We ran BEEF-vdW on LaScCu2 (space group P4/mmm) and found that its lowest q = 0 optical phonon frequency ν_opt (minus sign if imaginary) is 90.14 1/cm.
When GaAuBi2 (space group R3m) (at a pressure of 6 GPa) is calculated with r2SCAN, the lowest q = 0 optical phonon frequency ν_opt (minus sign if imaginary) is 15.99 1/cm.
We ran AM05 on KIBr2 (space group R-3m) and found that its lowest q = 0 optical phonon frequency ν_opt (minus sign if imaginary) is 18.54 1/cm.
When ZnO (space group P3m1) (-2.4% (0001) biaxial strain) is calculated with r2SCAN, the lowest q = 0 optical phonon frequency ν_opt (minus sign if imaginary) is 52.67 1/cm.
We ran HSE06 on Zr4C5 (space group I4/m) and found that its lowest q = 0 optical phonon frequency ν_opt (minus sign if imaginary) is 176.8 1/cm.
When Ca3Ag2Zn2P4 (space group P-3m1) is calculated with HSE06, the lowest q = 0 optical phonon frequency ν_opt (minus sign if imaginary) is 57.79 1/cm.
When KGaTe2 (space group I-42d) is calculated with PET-OMat-S+D3(BJ) (machine-learned potential), the lowest q = 0 optical phonon frequency ν_opt (minus sign if imaginary) is 31.81 1/cm.
When In3BN2SbP (space group Cm) is calculated with PBEsol, the lowest q = 0 optical phonon frequency ν_opt (minus sign if imaginary) is 59.67 1/cm.
When NbAsP (space group C2/m) is calculated with PBEsol, the lowest q = 0 optical phonon frequency ν_opt (minus sign if imaginary) is 141.2 1/cm.
When hexagonal GaS is calculated with PET-MAD-S 1.6+D3(BJ) (machine-learned potential), the lowest q = 0 optical phonon frequency ν_opt (minus sign if imaginary) is 23.04 1/cm.
We ran r2SCAN on HgO (space group P63mc) and found that its lowest q = 0 optical phonon frequency ν_opt (minus sign if imaginary) is 40.59 1/cm.
When Cu2SnSb (space group R-3m) is calculated with MACE-MPA-0 (machine-learned potential), the lowest q = 0 optical phonon frequency ν_opt (minus sign if imaginary) is 75.34 1/cm.